When Mo2TiS5Se in P3m1 is calculated with rVV10 (remark: doubtful: it includes the strain energy of another functional's geometry), the heat of formation is -0.97 eV atom⁻¹.
When AuMnC2O6 in R-3 (pressure: 10 GPa) is calculated with LDA, the density of states N(E) averaged over approximately E_F ± 0.2 eV is 0.389 states/eV per atom, the spin polarisation near the Fermi level is 91.87 % and the largest local magnetic moment (spin contribution) is 3.494 μB.
We ran PBEsol on Al3PAs2 in P3m1 and found that its hole effective mass (harmonic mean over directions) is 0.268 m_e, its arithmetic mean of the Voigt and Reuss shear moduli is 41.47 GPa, its Young's modulus E in the Hill approximation is 105.4 GPa, its single-crystal elastic constant C11 is 140.3 GPa and its single-crystal elastic constant C12 is 49.50 GPa.
When the thorium cadmium selenide ThCdSe3 in Cmcm is calculated with SevenNet-l3i5 (machine-learned potential), the bulk modulus is 66 GPa.